Computed values

Compound & Symmetry & Method & Result \\
\hline
CeGd3S4 & C2/m & DFT-r2SCAN & number of electrons in occupied 5d states per Ce atom 2.2; number of electrons in occupied 4f states per Ce atom 1.3; mean energy of the filled cerium 4f states measured from the Fermi level -0.49 eV; number of electrons in occupied 5d states per Gd atom 2.1; number of electrons in occupied 4f states per Gd atom 7.1; mean energy of the filled gadolinium 4f states measured from the Fermi level -6.00 eV \\
C6H4N10S2Zn & #15 & r2SCAN+rVV10 & number of electrons in occupied 1s states per H atom 0.7; occupied H 1s band center relative to the valence band maximum -7.79 eV; number of electrons in occupied 3p states per S atom 4.3; occupied S 3p band center relative to the valence band maximum -1.63 eV \\